Calculated properties

Task: estimate the optB88-vdW//rev-vdW-DF2 result for the reaction TiCp2(NH)* → TiCp2* + NH* on N/Ti-terminated TiN(100) (remark: the same calculation in rev-vdW-DF2 missed its lab check).
Answer: activation energy (E_a) relative to the adsorbed reactant state 2.41 eV

Task: estimate the r2SCAN result for an added Zn atom in a-Si2N2O (E_F = E_CBM − E_g/2) (remark: not checked against measurements; a learned potential made the glass; no lower charge was tried; the guest binds to a flaw of the glass in some cells).
Answer: stable charge state q 0.00 e

Task: estimate the rev-vdW-DF2 result for the band of the antisymmetric Si-C stretch of CH3 bonded to Si (mixed with the rock of CH3 bonded to Si; 2 modes per cell) at the reacting site after the step O-H* + SiMe3(NMe2) → O-SiMe3* + HNMe2 on (10-10) surface of AlN with one OH group bonded to each outermost aluminum and one hydrogen atom to each outermost nitrogen (lateral cell size 0.9 nm²) (remark: the product may have lower forms).
Answer: average bond length for the stretching mode 1.879 Å

Q: What does harmonic transition-state theory on RPBE//rev-vdW-DF2 give for CHCHCC* → C2H2* + C2* on the Al/Cu-terminated η2-CuAl(001) surface, indexed with b < c < a?
A: The log10(k_f/s⁻¹) at 200 °C is -1.3, the log10(k_f/s⁻¹) at 300 °C is 1.1, the log10(k_f/s⁻¹) at 400 °C is 2.8 and the log10 of the reverse rate constant in s⁻¹ at 300 °C, per site at unit coverages is 5.0.

Q: What does HSE06 ΔSCF on r2SCAN geometries give for a complex of the gallium vacancy and selenium incorporated on the arsenic sublattice in cubic GaAs (charge -2, atom: Ga with 3 As at 2.45 to 2.46 Å and 1 Se at 2.48 Å, 2.5 Å from the defect) (remark: such values missed their lab check, which had only other elements; one k-point can split like atoms by about 0.3 eV)?
A: The Ga 2p core-level binding energy shift from the defect-free crystal is -0.17 eV.

Q: What does PBEsol on r2SCAN geometries give for the recoil ejection of W from the surface of pristine W(110) after an uptake of 21.2 H atoms nm⁻² (W pushed directly away from the surface along its normal, 10 W-W and 4 W-H bonds holding it, 1.21 Å beneath the uppermost atom, 0.85 nm² cell at 0 K) (remark: the same calculation in r2SCAN missed its lab check on differences between elements' cohesive energies; the free atom's calculated spin isn't the real one's)?
A: The unrelaxed removal energy of neutral W (all atoms fixed) is 13.11 eV.

Q: What does RPBE on r2SCAN geometries give for indium incorporated on the vanadium sublattice in VN (space group #187) (element-rich limits at μ_i = μ_i(pure element) or where a vacancy formation energy reaches zero, other compounds neglected) (remark: not checked against measurements; a structure wasn't relaxed in its final electronic state)?
A: The In impurity formation energy in the V-rich limit, referenced to bulk In is 6.62 eV and the In impurity formation energy in the N-rich limit, referenced to bulk In is 4.68 eV.

Q: What does r2SCAN give for a Zn atom (bonded to 5 O; to 4 O without the defect; 2.69 Å from the defect) at interstitial H (charge -1; as a hydroxyl; nearest metals Zn at 2.3 Å, Zn at 2.4 Å, Zn at 2.6 Å, Zn at 2.7 Å and Ga at 3.0 Å) in amorphous ternary oxide containing gallium and zinc in a mole ratio of 1 to 2 (remark: such values missed their lab check; a learned potential made the glass; metals trap two of the electrons, and in HSE06 such forms are almost never as stable as charge +1; includes a lasting rearrangement of the glass)?
A: The ⁶⁷Zn quadrupolar coupling constant C_Q is 8.7 MHz and the η_Q is 0.29.

Q: What does ωB97X-D3(BJ) give for the gas-phase protonolysis NiCl2 + (CH3)3CNH2 → Ni((CH3)3CNH)Cl + HCl?
A: The r(Ni–Cl) of the reacting bond in the first reactant is 2.07 Å, the MBO of the reacting Ni–Cl bond in reactant 1 is 1.15, the Ni Hirshfeld charge (first reactant) is 0.41 e, the r(H-N) for the reacting bond of reactant 2 is 1.02 Å and the MBO(H–N) for the reacting bond in the second reactant is 0.99.

Task: estimate the DD-PBE0 on HSE06 geometries result for a complex of the oxygen vacancy and niobium incorporated on the hafnium sublattice in monoclinic HfO2 (charge -2, spin 1/2, on the O site with 4 Hf at a mean 2.20 Å, about C1 symmetry, nucleus: Hf with 7 O at 2.04 to 2.28 Å, 3.45 Å from the atom with the most spin).
Answer: atomic spin population (Voronoi partitioning) 0.002 electrons

Q: What does r2SCAN+rVV10//rev-vdW-DF2 give for the reaction Mo(NH2)(PF3)2* → Mo(NH)(PF3)2* + H* on Mo/N-terminated β-Mo2N(001) (remark: the same calculation in rev-vdW-DF2 missed its lab check)?
A: The activation energy (E_a) relative to the adsorbed reactant state is 1.34 eV.

Task: estimate the HSE06 (partly with r2SCAN force constants) + T-matrix and Boltzmann transport result for strontium incorporated on the indium sublattice in cubic InP (space group #216) (q = -1, defect density 1×10²⁰ cm⁻³, without phonon-carrier scattering) (remark: the same calculation in r2SCAN missed its lab check on dopants that give free carriers).
Answer: lattice thermal conductivity at room temperature with defect scattering from the mass difference only 60.5 W m⁻¹ K⁻¹

Task: estimate the HSE06 result for the SiO2/4H-SiC(11-20) interface with one nearby C atom replaced by O (depth 2.5 Å in 4H-SiC, interface 1) (remark: one site in one model; this method missed its lab check).
Answer: ε(+1/0) − E_VBM, 4H-SiC 1.36 eV

Q: What does HSE06 give for a complex of vanadium incorporated on the silicon sublattice and phosphorus incorporated on the carbon sublattice in 4H-SiC (4H polytype, charge +1, spin 1/2, on the quasi-cubic site of C and the quasi-cubic site of Si, about Cs symmetry, nucleus: Si with 4 C at 1.86 to 1.93 Å, 2.69 Å from the atom with the most spin, mean of 2 alike)?
A: The atomic spin population (Voronoi partitioning) is 0.012 electrons, the spin-up minus spin-down s occupation in the atom's PAW sphere is 0.003 electrons and the d-projected spin magnetization within the atom's PAW sphere is 0.004 electrons.

Q: What does r2SCAN+rVV10 give for a shorted capacitor of polar (Pca21) Hf0.5Zr0.5O2 (001) between O-ended RuO2(100) electrodes (8 cation planes thick, ordered alloy, rutile RuO2 strained to fit the film, abrupt single-domain model, polarization counted from cubic fluorite, with 1 O added for each outermost cation at its top interface, polarized toward the top interface, at the interface that the polarization points toward) (remark: not checked against measurements; the film reconstructed here)?
A: The vertical distance between the outermost film cations and the electrode's surface plane is 2.38 Å, the interface-plane rumpling on the electrode side is 0.53 Å, the total Bader charge in the interface-side half of the electrode slab is 1.35 e/nm², the average net charge on the film's outermost oxygen atoms from Bader analysis is -0.97 e and the Δz_max of the film's O beyond its outermost cations is 1.90 Å.

Task: estimate the r2SCAN+rVV10 result for an F atom (in F5W; bonded to W; F-W 1.83 Å; one of 2 alike) of reacted WF6 (split into F5W (on In and O) and F (on In)) on clean bixbyite In2O3(111) surface (surface coverage 0.56 nm⁻²) (remark: other products may be lower).
Answer: z coordinate relative to the highest non-hydrogen atom of the slab without adsorbate 3.4 Å

Q: What does r2SCAN+rVV10 give for a shorted capacitor of polar (Pca21) Hf0.5Zr0.5O2 (001) on Ti-ended TiN(111) and under Nb-ended NbN(111) (8 cation planes thick, ordered alloy, rock-salt TiN and rock-salt NbN strained to fit the film, abrupt single-domain model, polarization counted from cubic fluorite, polarized toward the top interface, planes counted from the interface that the polarization points away from) (remark: not checked against measurements; an electrode reconstructed)?
A: The mean Bader charge per cation in cation plane 7 is 2.64 e and the mean Bader charge per cation in cation plane 8 is 2.12 e.

Task: estimate the binary-encounter-Bethe (BEB) theory on G0W0 levels//ωB97X-D3(BJ) result for gaseous WO2(OEt)2 (name: diethoxodioxotungsten) (remark: not checked against measurements).
Answer: peak electron-impact TICS 22.4 Å² and electron impact energy at maximum σ_ion 84 eV

Task: estimate the r2SCAN on r2SCAN+rVV10 geometries result for reacted HCOOH (split into CHO2 (on La) and H (on O)) on clean (0001) surface of hexagonal La2O3 (surface coverage 0.83 nm⁻²) (remark: other products may be lower).
Answer: E_vac(with adsorbate) − E_vac(without adsorbate) 0.02 eV

Task: estimate the ωB97M-V//r2SCAN+rVV10 result for the reaction Zr* + 4 F* + NH3(g) → Zr vacancy + ZrF3(NH2)(g) + HF(g) at a top Zr atom (originally bonded to 6 F; already out on the surface, 6.4 Å from its lattice site) on surface-fluorinated monoclinic ZrO2(-111) (F coverage: 18.0 atoms/nm²) (surface: rebuilt, cell area: 1.33 nm²) (remark: r2SCAN+rVV10 missed its lab check on which materials etch; the surface has many rebuilt forms, and lower ones may exist; the surface is metastable, as it has a lower form).
Answer: overall reaction energy per atom removed 3.75 eV

Task: estimate the rev-vdW-DF2 on r2SCAN+rVV10 geometries result for one H2O molecule in amorphous GeSe2 (at one cell's lowest site, centred 3.13 Å from the nearest atom of the undisturbed glass, closest contact H to Se 2.61 Å) (remark: not checked against measurements; a learned potential made the glass).
Answer: solution energy (relative to the free gas, negative if bound) -0.50 eV

Task: estimate the HSE06 result for N on O's site next to Zn on Ga's site in beta-Ga2O3 (space group C2/m) (in its lowest form at each charge) (remark: the pair may not be bound; not checked against measurements).
Answer: formation enthalpy change ΔH_f of the defect (q = -2, E_F = E_VBM) at -1.5% hydrostatic volumetric strain 155 meV, formation enthalpy change ΔH_f of the defect (q = -2, E_F = E_VBM) at +1.5% hydrostatic volumetric strain -156 meV, ΔE_form (-2% biaxial strain, (001) plane, q = -2, E_F at VBM) 320 meV, ΔE_form (+2% biaxial strain, (001) plane, q = -2, E_F at VBM) -534 meV, ΔE_f (q = -2, E_F = E_VBM) at -1% strain under uniaxial stress along [100] 46 meV and ΔE_f (q = -2, E_F = E_VBM) at +1% strain under uniaxial stress along [100] -51 meV

Q: What does RPBE on rescaled r2SCAN geometries give for He bound to the Si vacancy in Mo3Si (space group #223) (remark: not checked against measurements)?
A: The log₁₀ c_v for 50% He trapping at 100 °C (c_v in vacancies per host atom) is -45.2, the log₁₀ c_v for 50% He trapping at 400 °C (c_v in vacancies per host atom) is -25.6 and the log₁₀ c_v for 50% He trapping at 800 °C (c_v in vacancies per host atom) is -16.4.

Task: estimate the ωB97X-D3(BJ) result for the gas-phase protolysis YCp3 + N2H4 → Y(NH2NH)Cp2 + CpH.
Answer: newly formed Y–N bond distance in product 1 2.17 Å, Mayer bond order between the newly bonded Y and N atoms in the first product 1.11, Hirshfeld charge of Y in the first product 0.57 e, length of the newly formed H–C bond in the second product 1.11 Å and Mayer bond order of the new H-C bond in the second product 0.92

Q: What does harmonic transition-state theory on optB88-vdW//rev-vdW-DF2 give for the reaction Ta(NH3)Cp(CO)4* → Ta(NH3)Cp(CO)3* + CO* on N-terminated ε-TaN(10-11) (remark: the same calculation in rev-vdW-DF2 missed its lab check on barriers)?
A: The log10(k_f/s⁻¹) at 200 °C is 11.2, the log10(k_f/s⁻¹) at 300 °C is 11.5, the log10(k_f/s⁻¹) at 400 °C is 11.6 and the log10 of the reverse rate constant in s⁻¹ at 300 °C, per site at unit coverages is 0.0.

Q: What does RPBE//rev-vdW-DF2 give for RuCl2(CO)2* → RuCl2(CO)* + CO* on Al/Ru-terminated RuAl(110) (remark: this method puts whole depositions too far uphill)?
A: The ΔE of reaction with adsorbates at infinite separation is -0.29 eV.

Q: What does HSE06 give for Ca on Al's site in Al2SbAs (space group P-4m2) (an ordered alloy) (remark: a lower state may be missing; a further charge may be stable; not checked against measurements)?
A: The lowest stable charge state is -1 e.

Task: estimate the LDA on r2SCAN+rVV10 geometries result for wz-GaN with V_N at the 180° DW on (11-20) (armchair inversion domain wall, charge state q = +1, areal defect density 1/(114 Å²), flat-wall motion) (remark: not checked against measurements).
Answer: E_b of the pristine domain wall (same wall area) 2.277 eV

Task: estimate the HSE06 ΔSCF on r2SCAN+rVV10 geometries result for an S atom (in a molecule with no bond to the surface; bonded to H and C; accepting an H bond from O, donating an H bond to O) of intact adsorbed HexSH on silicon (100) surface (2×1) whose dimers each carry one hydrogen atom and one OH group, with all the groups on the same side of the row (surface coverage 0.85 nm⁻²) (remark: its lab check passed, but had no case like this; the surface is metastable, as it has a lower form).
Answer: S 2p3/2 binding energy (referenced to the vacuum level of the adsorbate-free surface, calibrated to one measured line) 167.92 eV

Task: estimate the HSE06 result for nitrogen incorporated on the oxygen sublattice in B4 ZnO (uncharged, spin magnetic moment 1 μ_B).
Answer: nearest-neighbor N–Zn distance 1.97 Å, spring constant for stretching between nitrogen and the closest zinc atom 5.5 eV/Å², distance from N to each of its 2nd to 3rd closest Zn neighbors 1.98 Å, radial force constant k_r between N and each of the 2nd to 3rd closest neighbouring Zn atoms 4.7 eV/Å², interatomic distance r(N–Zn) to the 4th closest Zn atom 2.02 Å and N–Zn stretching force constant for the 4th nearest Zn atom 2.1 eV/Å²

Task: estimate the PBE0-D3(BJ)/SMD//B3LYP-D4 result for NH4⁺-assisted Si–Ge cleavage by aqueous HF2⁻ in the Si(GeH3)2(OH)-GeH3 model of SiGe (associative reaction path, 1 M etchant as a preformed complex, 3 added explicit waters) (remark: this method missed its lab check; the change with temperature is unreliable; ωB97M-V's barriers for Ge and SiGe are far above those from measured etch rates).
Answer: log10 of the per-bond transition state theory rate in s⁻¹ at 80 °C with 1 M preformed etchant complex 1.5

Q: What does r2SCAN-D4/SMD//B3LYP-D4 give for the aqueous Si(OH)2F-OSiH3 + HF2⁻ reaction (Si–O cleavage, SiO2 cluster model) (4 extra explicit H2O, [etchant] = 1 M, associative pathway) (remark: this method missed its lab check; the change with temperature is unreliable)?
A: The log10 of the Eyring rate constant per bond (s⁻¹) at 80 °C and 1 M etchant is 7.9.